DFT results

a free-standing (011) film of 8 cation layers cut from monoclinic (P21/c) ZrO2, with 2 H2O taken up on each face per 38 Å² cell
functional: LDA on r2SCAN+rVV10 geometries
remark: not checked against measurements
E_rel w.r.t. monoclinic P21/c bulk and H2O(g) at 0 K: 24.0 meV per cation

a free-standing (100) film of 6 cation layers cut from polar orthorhombic (Pca21) Hf0.5Zr0.5O2, polar axis c, Hf and Zr in alternate planes, with 4 H2O taken up on each face per 26 Å² cell
functional: LDA on r2SCAN+rVV10 geometries
remark: not checked against measurements
E_rel w.r.t. monoclinic P21/c bulk and H2O(g) at 0 K: -424.6 meV per cation
energy of the uncleaved crystal above the bulk monoclinic phase (space group P21/c): 43.3 meV per cation

a free-standing (001) film of 4 cation layers cut from monoclinic (P21/c) HfO2, with 2 H2O taken up on each face per 26 Å² cell
functional: one-shot HSE06 on r2SCAN+rVV10 orbitals and geometries
remark: not checked against measurements
E_rel w.r.t. monoclinic P21/c bulk and H2O(g) at 0 K: 15.5 meV per cation